Task: estimate the detailed balance with unit sticking on r²SCAN+rVV10//rev-vdW-DF2 result for CH3CH2CH2CH3 adsorbed on Al/Cu-terminated θ-CuAl2(101) (remark: the same calculation in rev-vdW-DF2 missed its lab check on binding energies).
Answer: log10 k_des (s⁻¹) at 200 °C 12.1, log10 k_des (s⁻¹) at 300 °C 12.6 and log10 k_des (s⁻¹) at 400 °C 12.9

Q: What does r²SCAN-D4/SMD//B3LYP-D4 give for the aqueous cleavage of the Ge-Ge bond of GeH2-Ge on an edge of a ten-atom cage cut from germanium and capped with H, as on a (100) face (a cluster model of germanium) by water (3 further explicit waters, in pure water, direct path with no adduct) (remark: this method missed its lab check)?
A: The ΔG of the reactant complex vs. separated reactants (25 °C) is 16.9 kJ mol⁻¹, the first-intermediate Gibbs energy relative to separated reactants, with the bond cleaved and a new group on the center at 25 °C is 142.0 kJ mol⁻¹, the G(INT2) − G(separated reactants) at 25 °C (bond broken, new group on the center) is 137.6 kJ mol⁻¹, the ΔG(separated reactants → H-transfer TS3) at 25 °C is 134.7 kJ mol⁻¹ and the ΔG(separated reactants → product complex) at 25 °C is 53.9 kJ mol⁻¹.

Q: What does r²SCAN+rVV10 give for the reaction F* + H* → HF(g) (recombinative desorption) at two neighbouring top atoms (Si-F and Si-H) on 4H-SiC(0001) passivated with hydrogen except at the sites involved (simulation cell of area 0.98 nm²) (remark: not checked against measurements)?
A: The reaction energy ΔE with the products at infinite separation is 4.59 eV.

Task: estimate the PBE0-D3(BJ)/SMD//B3LYP-D4 result for the Si(OSiH3)2(SiH3)-H cluster (model of silicon's native oxide) with its Si-H bond oxidized by H2SO5 in water (multi-step oxidation pathway, 3 extra explicit waters, 1 mol L⁻¹ pre-associated etchant) (remark: this method missed its lab check).
Answer: overall free-energy barrier ΔG‡ (25 °C, largest climb from the reactants or any earlier minimum) 101.6 kJ mol⁻¹ and log10 of the reaction rate per bond in 1/s from the Eyring equation at 25 °C with the preassociated etchant complex at 1 M -5.0

Q: What does harmonic transition-state theory on optB88-vdW//rev-vdW-DF2 give for the reaction AlH3(N(CH3)3)* → AlH3* + N(CH3)3* on Rh(111) precovered with 2.5 Me-amd per nm² (1.57 nm² cell, Me-amd: N,N'-dimethylacetamidinate) (remark: the same calculation in rev-vdW-DF2 missed its lab check on clean surfaces' barriers; no saddle, and the path may rise further; may be too fast, as any rise to the separated fragments isn't counted)?
A: The log₁₀ of the reaction probability per gas-surface collision at 300 °C, without blocking by the layer is 0.0.

Q: What does LC-ωPBE-D3(BJ)/SMD//B3LYP-D4 give for the aqueous oxidation of the Si-Si bond of SiH(OSiH3)(SiH3)-SiH3 (a cluster model of silicon's native oxide) by peracetic acid with HF (multi-step oxidation pathway, 3 extra explicit waters, 1 mol L⁻¹ pre-associated etchant) (remark: this method missed its lab check)?
A: The overall free-energy barrier ΔG‡ (25 °C, largest climb from the reactants or any earlier minimum) is 106.2 kJ mol⁻¹ and the log10 of the reaction rate per bond in 1/s from the Eyring equation at 25 °C with the preassociated etchant complex at 1 M is -5.8.

Q: What does PBEsol on HSE06 geometries give for the C self-interstitial adjacent to Si at a substitutional site in cubic diamond (carbon) (charge +1, spin 1/2, about Cs symmetry, nucleus: C with 3 C at 1.30 to 1.40 Å, part of the defect, 1.3 Å from the atom with the most spin)?
A: The carbon-13 contact hyperfine coupling is -14.5 MHz, the dipolar part of the ¹³C hyperfine interaction, (A∥ − A_iso)/2 is -0.31 MHz and the Voronoi atomic spin population ρ is 0.024 electrons.

Q: What does r2SCAN meta-GGA give for Pd substituting for Al in AlSc (Pm-3m) (remark: not checked against measurements)?
A: The dissolution energy of Pd with elemental bulk Pd and Al as reference states is -0.63 eV.

Q: What does HSE06 on r²SCAN geometries give for an O atom (bonded to 1 In, 1 Ga and 1 Zn; 3.98 Å from the defect) at an O vacancy with one H 2.9 Å away (charge -1; as H on metal; the missing O was bonded to 1 Ga and 2 Zn; the metals nearest to the vacant site are Ga at 1.5 Å, Zn at 1.7 Å, Zn at 1.8 Å, Zn at 2.7 Å and Ga at 3.3 Å) in amorphous In-Ga-Zn oxide (In:Ga:Zn = 1:3:6) (remark: such values missed their lab check; a learned potential made the glass; metals trap two of the electrons, and in HSE06 such forms are almost never as stable as charge +1)?
A: The ¹⁷O quadrupolar coupling constant C_Q is 5.56 MHz.

Task: estimate the HSE06 (relaxed in HSE06) result for an intact O2 molecule in the interstitial space of amorphous In–Ga–Zn oxide (In/Ga/Zn = 2/1/3) (at a site beside a void where it rests at charge 0 as a triplet O2 molecule, with O bonded to Zn at 2.36 Å, Zn at 2.43 Å, and O bonded to Zn at 2.20 Å, Fermi level at the conduction band minimum, against O2 gas) (remark: a learned potential made the glass; not checked against measurements, and a related check on crystals missed; without dispersion; one site in one model).
Answer: energy required to form the defect in charge state -1 1.42 eV

Task: estimate the r2SCAN meta-GGA result for titanium at the coincidence interface of iridium (111) with silicon-terminated 3C-SiC(111) (substitutional at the Ir site under greatest compression, 0.77 nm² per solute, 4:3 supercell matching, rotation 30°, in-plane strain in SiC of 1.9% and 1.9%) (remark: not checked against measurements; an idealized interface, with no sites tried inside the SiC).
Answer: segregation energy relative to a substitutional site in bulk Ir (negative = favorable segregation) -0.06 eV

Task: estimate the HSE06 hybrid DFT result for Y substituting for Zr adjacent to N substituting for O in m-zirconium(IV) oxide (charge +3, spin 1/2, on the O site with 3 Zr at a mean 2.09 Å, about C1 symmetry, nucleus: N with 2 O at 1.34 to 1.36 Å and 2 Zr at 2.42 to 2.62 Å, part of the defect and with the most spin).
Answer: local p-channel spin population (PAW-sphere projection) 0.471 electrons

Task: estimate the optB88-vdW//rev-vdW-DF2 result for the elementary step MoCl4* → MoCl3* + Cl* on CH3-covered Mo(321) with 7.2 preadsorbed CH3 per nm² (A = 1.11 nm²) (remark: the same calculation in rev-vdW-DF2 missed its lab check on clean surfaces' barriers; the layer rearranges into a higher form than its reference, and a lower one may exist; an adsorbed state may be short-lived; the saddle has no imaginary mode on a rigid slab; the search may have missed a lower arrangement of the layer).
Answer: activation energy (Ea) relative to the adsorbed reactant state 0.34 eV

Q: What does HSE06 + one-dimensional multiphonon theory give for interstitial Li adjacent to Sn substituting for Hf in m-hafnium(IV) oxide (overall spin moment 1 μB when the defect charge is 0, 0 μB when it is -1, metastable arrangement when it is 0) (remark: one charge is never the lowest (negative U); such values missed their lab check badly, and real capture can be far faster)?
A: The electron-capture cross section of the 0 charge state at 300 K, direct multiphonon process is 3.2e-15 cm², the electron-capture cross section of the 0 charge state at 150 K, direct multiphonon process is 3.1e-15 cm², the electron-capture cross section of the 0 charge state at 450 K, direct multiphonon process is 3.7e-15 cm², the electron trapping coefficient at 300 K via direct multiphonon emission, trap charge state 0 prior to capture is 3e-08 cm³/s and the local Arrhenius activation energy of the electron-capture cross-section σn at about 300 K, trap charge 0 before capture is 0.01 eV.

Q: What does HSE06 on r²SCAN+rVV10 geometries give for vacancy-compensated Sc-doped Pca2₁ HfO2, Sc on 12.5% of cation sites and vacancies on 3.12% of O sites (uniform switching through the tetragonal structure, (111) film, ε_biax = 0%, one quasirandom Hf28Sc4O62 cell) (remark: not checked against measurements; the tetragonal structure is distorted)?
A: The ferroelectric switching barrier is 47.6 meV per formula unit.

Q: What does CCSD(T) with measured sublimation enthalpies give for the reaction Ni(acac)2(g) + 3 O2(g) → Ni(s) + 10 CO(g) + 7 H2(g) (acac: acetylacetonate)?
A: The reaction enthalpy at 298 K is -3.90 eV.